DFT results

Ti5Zn2Ga5 in C2/m, substitutional Ta on the Ti site (Ta_{Ti}) (next to 6 Ga, 2 Ti and 4 Zn), 6.67% Ta
functional: r2SCAN
cell parameter a: 13.66 Å
cell parameter along the b axis: 4.083 Å
lattice parameter c: 8.509 Å
avg. dopant–NN distance (12 neighbors): 2.811 Å
volumetric strain based on volume per atom: 0.138 %

Cu2Sb-type MnAlGe in P4/nmm, Co substituting for Al, 12.5% Co
functional: r2SCAN
cell parameter a: 3.830 Å
lattice parameter c: 5.984 Å
avg. dopant–NN distance (9 neighbors): 2.589 Å
volumetric strain based on volume per atom: -1.526 %

MgCd7SSe7 in P3m1, substitutional Zn on the Cd site (Zn_{Cd}) (site 6 of 7), 1 in 21
functional: r2SCAN
cell parameter a: 4.288 Å
lattice parameter c: 27.95 Å
avg. dopant–NN distance (4 neighbors): 2.477 Å
volumetric strain based on volume per atom: -0.988 %

stannic sulfide (SnS2) in C2/m
functional: r2SCAN+D3(BJ)
cell parameter a: 10.69 Å
cell parameter along the b axis: 6.445 Å
lattice parameter c: 6.273 Å

YGaAl6N8 in P-42m, Sc substituting for Y, 1 in 4
functional: r2SCAN
cell parameter a: 4.490 Å
lattice parameter c: 8.962 Å
avg. dopant–NN distance (4 neighbors): 2.057 Å
volumetric strain based on volume per atom: -0.826 %

BaFe4Sb12 in Im-3, substitutional Cr on the Fe site (Cr_{Fe}), 1 in 8
functional: PBEsol
cell parameter a: 9.140 Å
avg. dopant–NN distance (6 neighbors): 2.642 Å
volumetric strain based on volume per atom: 1.230 %

Ca2Nb3O8 in C2/m
functional: r2SCAN
cell parameter a: 11.70 Å
cell parameter along the b axis: 6.125 Å
lattice parameter c: 5.189 Å

Zr2TaNbN4 in P3m1
functional: r2SCAN
cell parameter a: 3.064 Å
lattice parameter c: 11.12 Å

NaAuTe in P6_3/mmc, substitutional Pb on the Au site (Pb_{Au}), 1 in 8
functional: r2SCAN
cell parameter a: 4.686 Å
lattice parameter c: 8.627 Å
avg. dopant–NN distance (3 neighbors): 3.100 Å
volumetric strain based on volume per atom: 2.922 %

Pb4SSeTe2 in R-3m
functional: r2SCAN
cell parameter a: 4.458 Å
lattice parameter c: 43.62 Å

Ba3HfSn2O9 in P-3m1, substitutional In on the Sn site (In_{Sn}), 1 in 6
functional: r2SCAN
cell parameter a: 5.884 Å
lattice parameter c: 7.209 Å
avg. dopant–NN distance (6 neighbors): 2.147 Å
volumetric strain based on volume per atom: 1.120 %

D88 pentatitanium trisilicide, substitutional C on the Si site (C_{Si}), 16.7% C
functional: r2SCAN
cell parameter a: 7.322 Å
lattice parameter c: 5.072 Å
avg. dopant–NN distance (11 neighbors): 2.624 Å
volumetric strain based on volume per atom: -4.383 %

ZrVMo2N4 in P2/m
functional: r2SCAN
cell parameter a: 4.972 Å
cell parameter along the b axis: 2.902 Å
lattice parameter c: 5.644 Å
D_calc: 7.955 g/cm^3
mean distance to the closest neighbouring atom: 2.134 Å
average distance from Zr to its 6 nearest neighbors: 2.268 Å

Mg15Mn in P-6m2, substitutional Cd on the Mg site (Cd_{Mg}) (site 2 of 5), 1 in 30
functional: r2SCAN
cell parameter a: 6.328 Å
lattice parameter c: 10.09 Å
avg. dopant–NN distance (12 neighbors): 3.126 Å
volumetric strain based on volume per atom: -0.625 %

Ga3AlN2As2 in P3m1, substitutional Si on the As site (Si_{As}) (next to 1 Al and 3 Ga), 1 in 8
functional: PBEsol
cell parameter a: 3.514 Å
lattice parameter c: 12.12 Å
avg. dopant–NN distance (4 neighbors): 2.339 Å
volumetric strain based on volume per atom: -0.806 %

BaAgIn6 in P4/mmm
functional: r2SCAN
cell parameter a: 5.008 Å
lattice parameter c: 8.897 Å